crystal; space group; functional; volume [Å³ per atom]
Sr12Ca4BiAs3Te10; R-3m; r2SCAN+rVV10; 35.5
PmTa26C27; P-3m1; DFT (r2SCAN); 11.3
rhombohedral Li6Ga5N7; R3m, #160; DFT (r2SCAN); 9.8
orthorhombic RbAlTiO4; Pna21, #33; DFT (r2SCAN); 17.0